Computed values

formula  symmetry  case  functional  remark  WF [eV]
LiTiSi₂O₆ clinopyroxene  C2/c  (110) slab, d_slab = 12.6 Å  PBEsol  -  3.33
Ca₂YAu₂AgIn₃  Amm2  (010) slab, d_slab = 6.8 Å  HSE06  -  2.99
Zr4Zn3Al  P4/mmm  (110) surface, 10.8 Å film  r²SCAN+SOC  -  3.89
HfZr2TiN4  P3m1  (11-20) surface, 7.7 Å film  HSE06  -  3.84
V3Mn2Fe  P4/mmm  (110) surface, 8.0 Å film  r2SCAN  doubtful  4.53
Sr2Ag2In  -  (101) film, about 9 Å thick (on the ordered crystal's own axes), with Ca for the outermost Sr  HSE06  -  2.95
RhPtCu₄  P4/mmm  (110) slab, d_slab = 5.7 Å  r2SCAN  -  5.00
Tl6SePo2  C2/m  (100) surface, 8.9 Å film  HSE06  -  4.12
ScZnIn  P-62m  (10-10) slab, d_slab = 6.6 Å  r2SCAN  -  3.87
Ta4NbIr5  P4/mmm  (110) surface, 8.1 Å film  PBEsol  -  4.75
Ba4PtAg2  C2/m  (110) surface, 9.0 Å film  HSE12s  -  2.38
TaRuCo₂  I4/mmm  (100) slab, d_slab = 3.7 Å  HSE06  doubtful  3.95